Simulation summary

According to PET-OMAD-S (machine-learned potential), ScIn2AlN4 (No. 166) (at 2 GPa) (remark: without LO-TO splitting) has a highest zone-center phonon of 645 cm⁻¹.
According to HSE06, BeZn5SSe5 (No. 6) (at 1 GPa) has a computed smallest direct gap of 2.817 eV.
At the r²SCAN+rVV10 level, La3AuGa2 (P4/mmm) (-2.25% biaxial strain in the (001) plane) shows a volume of 26.0 Å³ per atom.
According to HSE06, SrCdBiF (No. 129) (uniaxial [110] strain of +2%) (remark: without LO-TO splitting) has a highest zone-center phonon of 218 cm⁻¹.